First-principles data

formula & space group & experimental value & method & remark & result \\
\hline
monoclinic SiSe2 & P2_1/c & SiSe2 (phase not stated): formation enthalpy -177.6 kJ/mol (single crystal, 298.15 K, fluorine combustion calorimetry) & LDA & doubtful: it includes the strain energy of another functional's geometry & formation energy from the elements -0.37 eV per atom \\
ScInN2 & C2/m & - & PET-OMat-S (machine-learned potential) & - & volume per atom 12.3 Å3/atom \\